First-principles data

| compound | functional | remark | result |
|---|---|---|---|
| P-3m1 La2O2S(0001) on Cmcm Ta3N5(001) | r2SCAN+rVV10 with HSE06 band edges | - | valence offset (film less substrate) -0.903 eV; conduction offset (film less substrate) 0.945 eV |
| SrSnO3(001) covered by GdScO3(001) | r2SCAN+rVV10 with HSE06 band edges | 4f levels left out | valence offset (film less substrate) 0.596 eV; conduction offset (film less substrate) 3.31 eV |
| trigonal SiO2(10-11) covered by BAs(110), lattice match 2 | r2SCAN+rVV10 with HSE06 band edges | - | valence offset (film less substrate) 3.72 eV; conduction offset (film less substrate) -2.39 eV |
| BaSnO3(110) covered by RbSmS2(10-14) | r2SCAN+rVV10 with HSE06 band edges | 4f levels left out | valence offset (film less substrate) 2.31 eV; conduction offset (film less substrate) 2.82 eV |
| MgCN2(11-20) covered by PbZrO3(011) | r2SCAN+rVV10 with HSE06 band edges | - | valence offset (film less substrate) 0.161 eV; conduction offset (film less substrate) -1.33 eV |
| YScO3(100) covered by Gd2O3(110) | r2SCAN+rVV10 with HSE06 band edges | 4f levels left out | valence offset (film less substrate) 0.463 eV; conduction offset (film less substrate) -0.449 eV |
| PtAs2(100) covered by cubic CdS(100) | r2SCAN+rVV10 with HSE06 band edges | - | valence offset (film less substrate) -1.46 eV |
| Bi2Se3(0001) covered by ZnTe(111)B | r2SCAN+rVV10 with HSE06 band edges | - | valence offset (film less substrate) -0.136 eV; conduction offset (film less substrate) 1.68 eV |